Simulation summary

According to rSCAN, TaMoN2 (space group P63/mmc, hexagonal) has a V/N of 10.4 Å³ per atom.

At the PET-OMAD-S (machine-learned potential) level, Cd2STe (space group P3m1) shows a V/N of 29.3 Å³ per atom.